DFT results

[vdW-DF2] COS adsorbate on a distorted, bare cubic TaN(100) slab, intact molecule, surface coverage 0.65 nm^-2 (remark: the thin slab distorts; the surface is metastable, as it has a lower form; a bond of the surface opens): length of the shortest adsorbate-to-surface O-Ta bond = 1.97 Å